With r2SCAN, we obtain for Cu (Fm-3m) (in compression along [100], other stresses relaxed) an ε_trans along [010] at ε_axial = −0.8% of 0.3 %, an ε_trans along [010] at ε_axial = −2% of 0.9 %, an ε_trans along [010] at ε_axial = −4% of 1.8 %, an ε_trans along [010] at ε_axial = −6% of 2.9 %, an ε_trans along [010] at ε_axial = −7% of 3.4 % and an ε_trans along [010] at ε_axial = −7.5% of 3.7 %.
With r2SCAN, we obtain for an ordered alloy with As on 1 of 8 Si sites in Si (Fd-3m) (neutral Si7As cell of symmetry P-43m, in tension along [111], other stresses relaxed) a [1-10] lateral strain at a longitudinal tensile strain of 1% of -0.3 %, a [1-10] lateral strain at a longitudinal tensile strain of 2.5% of -0.7 %, a [1-10] lateral strain at a longitudinal tensile strain of 5% of -1.3 %, a [1-10] lateral strain at a longitudinal tensile strain of 7.5% of -1.7 %, a [1-10] lateral strain at a longitudinal tensile strain of 10% of -1.9 % and a [1-10] lateral strain at a longitudinal tensile strain of 12.5% of -2.2 %.
With r2SCAN, we obtain for Ti (P63/mmc) (in tension along [0001], other stresses relaxed) (remark: in r2SCAN the structure is unstable, or nearly so, even before it's strained) a strain perpendicular to both the pulling direction and [2-1-10] at 1% axial extension of -0.3 %, a strain perpendicular to both the pulling direction and [2-1-10] at 2.5% axial extension of -0.7 %, a strain perpendicular to both the pulling direction and [2-1-10] at 5% axial extension of -1.2 %, a strain perpendicular to both the pulling direction and [2-1-10] at 7.5% axial extension of -1.8 %, a strain perpendicular to both the pulling direction and [2-1-10] at 10% axial extension of -2.5 % and a strain perpendicular to both the pulling direction and [2-1-10] at 12.5% axial extension of -3.1 %.
With r2SCAN, we obtain for an ordered alloy with yttrium at a site fraction x = 1/8 on the gallium sublattice of GaAs (F-43m) (neutral Ga7YAs8 cell of symmetry F-43m, in tension along [111], other stresses relaxed) a [1-10] lateral strain at a longitudinal tensile strain of 1% of -0.3 %, a [1-10] lateral strain at a longitudinal tensile strain of 2.5% of -0.6 %, a [1-10] lateral strain at a longitudinal tensile strain of 5% of -1.2 %, a [1-10] lateral strain at a longitudinal tensile strain of 7.5% of -1.7 %, a [1-10] lateral strain at a longitudinal tensile strain of 10% of -2.1 % and a [1-10] lateral strain at a longitudinal tensile strain of 12.5% of -2.5 %.
Calculations on CoSi2 (Fm-3m) (fluorite-type structure, in compression along [111], other stresses relaxed) with r2SCAN (remark: past the first instability in r2SCAN) yield an ε_trans along [1-10] at ε_axial = −8% of 2.3 %, an ε_trans along [1-10] at ε_axial = −10% of 2.8 %, an ε_trans along [1-10] at ε_axial = −12% of 3.5 %, an ε_trans along [1-10] at ε_axial = −14% of 4.0 %, an ε_trans along [1-10] at ε_axial = −16% of 4.6 % and an ε_trans along [1-10] at ε_axial = −18% of 5.4 %.
Calculations on an ordered alloy with beryllium at a site fraction x = 1/8 on the gallium sublattice of GaN (P63mc) (wurtzite structure, neutral Ga7BeN8 cell of symmetry P3m1, in tension along [0001], other stresses relaxed) with r2SCAN yield a [2-1-10] lateral strain at a longitudinal tensile strain of 9.7% of -1.4 %, a [2-1-10] lateral strain at a longitudinal tensile strain of 10% of -1.1 % and a [2-1-10] lateral strain at a longitudinal tensile strain of 12.5% of -1.1 %.